Computed values

| crystal | symmetry | system | method | result |
|---|---|---|---|---|
| TaNb4C4(101) slab | No. 87 | top layer Nb, then C and Nb | r2SCAN | isotropic part of the surface stress tensor (positive for tension) 0.2 N/m |
| Mg2Si2As3P | No. 5 | oxygen at the arsenic position (OAs), site 2a at 0 0.7 0 | r2SCAN with HSE06 band edges | E(+/0) - E_VBM 0.82 eV; donor ionization energy (+/0) 1.02 eV; acceptor ionization energy (0/-) 1.06 eV; E_CBM - E(0/-) 0.78 eV |